When PtMgSi [#62] is calculated with DFT-r2SCAN, the bulk modulus is 131 GPa. We ran r²SCAN+rVV10 on C₃H₅N₅O [#14] and found that its bulk modulus is 23 GPa. When Ga₄RhSr [#51] is calculated with DFT-r2SCAN, the bulk modulus is 68 GPa. We ran DFT-r2SCAN on AgAsSe₂ [#166] and found that its bulk modulus is 71 GPa. When Cr₂LaB₆ [#71] is calculated with DFT-r2SCAN, the bulk modulus is 194 GPa. We ran DFT-r2SCAN on ZnTi₄GeN₂ [#187] and found that its bulk modulus is 165 GPa. When RhSrSb [#14] is calculated with r²SCAN+rVV10, the bulk modulus is 57 GPa. We ran DFT-r2SCAN on weberite-type TaSm₃O₇ [#63] and found that its bulk modulus is 169 GPa. When GaCo₂Gd₆ [#71] is calculated with DFT-r2SCAN, the bulk modulus is 50 GPa. We ran DFT-r2SCAN on Zr5AuIn4 [P4/mmm] and found that its bulk modulus is 106 GPa. We ran DFT-r2SCAN on RuMoY [#74] and found that its bulk modulus is 164 GPa. When W2FeIr9 [P4/mmm] is calculated with DFT-r2SCAN, the bulk modulus is 345 GPa.